Computed values

| compound | symmetry | system | theory | remark | ΔE_sub [eV] |
|---|---|---|---|---|---|
| delta-MoN | No. 186 | W_Mo (site 2 of 2), 1-in-16 replacement | DFT (PBE) | - | 0.43 |
| Al₃Rh | No. 123 | Zn_Rh, 1-in-8 replacement | DFT (PBE) | - | 1.84 |
| Ge₂SbAuTe₅ | No. 156 | Al_Ge (site 1 of 2), 1-in-8 replacement | r2SCAN meta-GGA | doubtful: it includes the strain energy of another functional's geometry | -0.88 |
| AlGaIn₂O₆ | No. 8 | Cd_In (4-fold site), 1-in-6 replacement | MACE-MPA-0+D3(BJ) (machine-learned potential) | - | 1.83 |
| TiZrSr₂O₆ | No. 87 | Bi_Zr, 1-in-4 replacement | DFT (PBEsol) | - | 8.48 |
| AlN | F-43m | In substituting for Al, 1 in 27 | PET-OMat-S (machine-learned potential) | - | 3.60 |
| TiGeSi | Fdd2 | Zn substituting for Si, 1 in 12 | DFT (PBEsol) | - | 0.90 |
| As₄SeS | No. 156 | Br_Se (site 2 of 2), 1-in-6 replacement | rev-vdW-DF2 | - | -0.97 |
| LiAgCl2 | I41/amd | Hg substituting for Ag, 1 in 8 | DFT-LDA | - | 0.67 |
| SiC | No. 156 | B_C (site 4 of 5), 1-in-20 replacement | revTPSS | doubtful: it includes the strain energy of another functional's geometry | 2.24 |
| Cu₇InO₄ | No. 12 | N_O (4-fold site), 1-in-12 replacement | PBE+D3(BJ) | doubtful: it includes the strain energy of another functional's geometry | 2.06 |
| ZrHfCa₂S₆ | No. 146 | P_S (site 2 of 2), 1-in-18 replacement | DFT (PBE) | - | 2.59 |
| InRu | Pm-3m | Sc substituting for In, 1 in 16 | DFT (PBEsol) | - | -1.70 |
| TiHfNi₂O₆ | No. 146 | Fe_Ni (site 1 of 2), 1-in-8 replacement | DFT (PBEsol) | doubtful | -0.02 |
| SnSiO4 | Cmmm | Sb substituting for Sn, 1 in 4 | PET-OMAD-S (machine-learned potential) | - | 2.05 |
| SnGeSi2O8 | Cmmm | Bi substituting for Ge, 1 in 4 | revPBE | doubtful: it includes the strain energy of another functional's geometry | 4.12 |